Compound & Space group & Case & Functional & Remark & Result & measured \\
\hline
Ge3N4 & Fd-3m & in the Si3N4 lattice & DFT (PBE) & - & lowest optical phonon at the zone centre (negative if imaginary) 162.3 cm⁻¹; mean electronic relative permittivity 5.750; long-wavelength refractive index (mean over directions) 2.398; birefringence (extraordinary less ordinary index) 0.000 & Ge3N4 (phase not stated): refractive index = 2.06 (film) \\
Ti2SiGe & Pmmm & +1.6% uniaxial strain along [100] & DFT (PBEsol) & - & volume 14.9 Å³ per atom & - \\
CsCl-type RbBr & Pm-3m & +2.25% uniaxial strain along [110], other dimensions held & DFT (PBE) & - & calculated smallest direct gap 3.962 eV & unstrained RbBr (rocksalt, Fm-3m): band gap = 7.4 eV \\
H12CuSnN2O6 & P-1 & +3% (100) biaxial strain & r2SCAN+D3(BJ) & doubtful & mean electron effective mass 3.69 electron masses & - \\
Sc3GaP4 & Cm & - & HSE06 hybrid DFT & - & calculated smallest direct gap 2.231 eV & - \\
C11b Pd2Hf & - & - & DFT (PBE) & - & lattice constant a 3.428 Å; lattice constant c 8.770 Å; density 12.61 g/cm³; mean distance to the nearest neighbour 2.805 Å; shortest distance from Pd to its first shell of neighbours 2.805 Å; longest distance from Pd to its first shell of neighbours 2.973 Å & a = 3.4 Å (MoSi2 type) \\
AlBP2 & R3m & - & HSE06 hybrid DFT & - & calculated smallest direct gap 2.374 eV & - \\
Ba2YBiO6 & P4/mmm & - & DFT-LDA & - & calculated band gap 0.45 eV & - \\
C3Si & P3m1 & - & HSE06@PBE & - & calculated smallest direct gap 4.684 eV & - \\
PtTi3Si4 & P2_1/m & - & DFT (PBE) & - & formation energy -0.62 eV per atom & - \\
SnTiBa2O6 & P4/mmm & -1% (001) biaxial strain & CHGNet 0.3.0 (machine-learned potential) & - & energy relative to the unstrained cell 2.411 meV/atom; mean in-plane stress, positive in tension -2.769 GPa & - \\
Al4Sb3As & P-43m & - & DFT (PBEsol) & - & formation energy -0.14 eV per atom & - \\
GaAlSb2 & Cm & -1.5% uniaxial strain along [010] & DFT (PBE) & - & volume 29.8 Å³ per atom & - \\
AlGaP2 & P-4m2 & in the GaAlAs2 lattice & DFT (PBE) & - & shear modulus (Hill average) 42.86 GPa; Young's modulus (Hill average) 96.61 GPa; elastic constant C11 105.3 GPa; elastic constant C12 3.52 GPa; elastic constant C13 20.82 GPa & - \\
Sc2CS & R3m & - & DFT (PBE) & - & lowest optical phonon at the zone centre (negative if imaginary) 47.74 cm⁻¹ & - \\
CrCTe & Pmn21 & - & DFT (PBE) & - & density of states within about 0.2 eV of the Fermi level 0.344 states/eV per atom; spin polarisation near the Fermi level 65.25 %; largest spin moment on one atom 2.337 μB & - \\